Simulation summary

HSE06 predicts that AlLaTe2 (Pm) has a distance from aluminum to the closest atom in its first coordination shell of 2.680 Å and a largest Al–ligand distance in the first coordination shell of 2.828 Å.
r2SCAN gives ordered ScAl0.25Ga0.75 (Cm) a distance from aluminum to the closest atom in its first coordination shell of 2.592 Å and a largest Al–ligand distance in the first coordination shell of 3.024 Å.
r2SCAN gives ordered ZnGa0.5Al0.5 (C2/m) a distance from aluminum to the closest atom in its first coordination shell of 2.775 Å and a largest Al–ligand distance in the first coordination shell of 2.812 Å.
r2SCAN gives Al2Ti5 (C2/m) a distance from aluminum to the closest atom in its first coordination shell of 2.809 Å and a largest Al–ligand distance in the first coordination shell of 2.973 Å.
r2SCAN gives Cu4AlGaS6 (Cm) a distance from aluminum to the closest atom in its first coordination shell of 2.249 Å and a largest Al–ligand distance in the first coordination shell of 2.289 Å.
r2SCAN predicts that Al2InN4Sc (C2/m) has a distance from aluminum to the closest atom in its first coordination shell of 2.063 Å and a largest Al–ligand distance in the first coordination shell of 2.109 Å.
r2SCAN predicts that ordered Al1.5In0.5S3 (Cm) has a distance from aluminum to the closest atom in its first coordination shell of 2.206 Å and a largest Al–ligand distance in the first coordination shell of 2.320 Å.